r2SCAN+D3(BJ) run on TiZr2HfO8 (space group I-42m, No. 121), +1% biaxial strain in the (001) plane finished: E_strained − E_unstrained = 3.560 meV per atom, mean biaxial stress (tension positive) = 5.160 GPa
HSE06 run on Ga4PAsSb2 (space group P-4m2, No. 115) finished: electron effective mass = 0.06 m0
TM run on MoCoAl2 (space group P4/mmm) (remark: not the ground state; doubtful) finished: theoretical band gap Eg = 0.00 eV
r²SCAN run on Al2CaC2 (space group P-3m1, No. 164), at 4 GPa (remark: without LO-TO splitting) finished: highest Γ-point phonon frequency = 621 cm^-1